Computed values

r²SCAN with HSE06 band edges run on trigonal ordered Mg₀.₅Zn₀.₅O in P3m1, N_{O} center, Wyckoff position 1a (0, 0, 0.61) finished: zero-phonon transition energy for hole capture by the q = -1 defect = 2.13 eV, structural relaxation energy after a defect of charge -1 captures a hole = 0.65 eV, average vibrational quantum for hole capture by a center of charge -1 = 52 meV, lower limit of the Huang-Rhys parameter for hole capture at q = -1 = 12.5, classical barrier ΔE_b for non-radiative hole capture in the -1 charge state = 0.83 eV, free-to-bound emission peak (radiative hole capture, initial q = -1) = 1.47 eV